Calculated properties

At the r2SCAN on r2SCAN+rVV10 geometries level, a free-standing (001) slab of antipolar orthorhombic (Pbca) Hf₀.₅Zr₀.₅O₂ with 6 cation layers (indexed on a 10.0 × 5.2 × 5.1 Å cell, Hf and Zr in alternate planes, bare, doped with 2 N for O and 1 O vacancy per 53 Å² cell, dopants in the second cation layer) (remark: not checked against measurements; includes a lasting rearrangement of the host; includes a move of the O vacancy to the surface) shows a nitrogen doping energy ΔE for film + NH₃ → doped film + H₂O of 2.684 eV per N and a Δ(E_vac,near − E_vac,far) on doping (faces near to and far from the dopants) of 0.59 eV.